DFT results

monoclinic SrSn2Br5Cl (#8); MS1 (remark: doubtful: it includes the strain energy of another functional's geometry); E_form: -1.32 eV per atom
monoclinic Ba2La2O2Se3 (#12); PBEsol; static ε_r: 16.0